Calculated properties

Formula, Space group, Method, Remark, Energy of formation [eV per atom]
Al4N3P, P3m1, LDA, -, -1.25
hexagonal TiAuAl, "P-62m, #189", HSE06, -, -0.47
tetragonal Cd4SSe3, "P-4m2, #115", r2SCAN, -, -0.77
tetragonal ZrTi2MoGe2, "P4mm, #99", r2SCAN, -, -0.52
hexagonal LaCuTe, "P-6m2, #187", PET-OMat-S (machine-learned potential), -, -0.78
orthorhombic Ba2Pd3, "Immm, #71", HSE06, -, -0.69
tetragonal LaAuCdGe2, "I-4m2, #119", HSE06, doubtful: it includes the strain energy of another functional's geometry, -0.54
trigonal La2YO3, "P-3m1, #164", PBEsol, -, -2.98
orthorhombic Cu2SnGeO6, "Pmm2, #25", HSE06+D3(BJ), not the ground state, -1.18
monoclinic Mg4Pd6SbAs, "C2/m, #12", PBEsol, -, -0.62
Cs2LiScCl6, Fm-3m, r2SCAN, -, -2.38
trigonal ZrSn2S3Se3, "P3m1, #156", rVV10, -, -0.79
tetragonal RuGe2, "I4/mcm, #140", r2SCAN+SOC, -, -0.08
TaMoCN, Pmn21, PBEsol, -, -0.58
K2PdCl3Br, Amm2, r2SCAN+SOC, -, -1.58
tetragonal YScO2S, "P4mm, #99", PBEsol, -, -3.18